First-principles data

At the HSE06 level, ordered CdSnAs1.5P0.5 in C2, No. 5 shows a calculated direct band gap of 0.51 eV.
According to r2SCAN, Ti5Nb3 in Pmm2, No. 25 has a net spin moment of 0.00 Bohr magnetons per atom.
At the r2SCAN level, LaPt5(30-31) in P6/mmm, No. 191 shows a work function of 4.35 eV.
According to LDA, Bi2Ga2Te5 in P-3m1, No. 164 has a volume of 28.6 Å³ per atom.